Computed values

rhombohedral bismuth selenide (R3̄m) was studied in r2SCAN+rVV10, where its valence-band-edge weight projected onto bismuth s orbitals equals 10 %.